wurtzite GaN (space group P63mc), Ir on Ga's site, charge 0, spin 1, about Cs symmetry, nucleus: Ga with 4 N at 1.93 to 1.96 Å, 3.2 Å from the atom with the most spin by DD-PBE0 on HSE06 geometries (remark: the isotropic part lacks core polarization) → isotropic hyperfine parameter a(⁶⁹Ga) -11.9 MHz, Ga-69 dipolar hyperfine constant A_dip (A∥ = A_iso + 2A_dip) 0.62 MHz
the gas-phase silylation TaBr5 + Si2Cl6 → Ta(SiCl3)Br4 + SiBrCl3 by PW6B95-D3(BJ)//ωB97X-D3(BJ) (remark: not checked against measurements; an atom bridges the metal and another atom in the product) → ΔrH(298 K) 23.7 kJ/mol